Simulation summary

compound	system	method	remark	E(pre-reaction complex) − E(surface) − E(gas-phase reactant) [eV]
a-SiO2 (4.1 OH/nm²)	reaction O-H* + SiH3(NiPr2) → O-SiH2(NiPr2)* + H2 (first ligand exchange), cell area 1.45 nm²	rev-vdW-DF2//r²SCAN+rVV10	not checked against measurements; one patch of a glass that a learned potential made	-1.14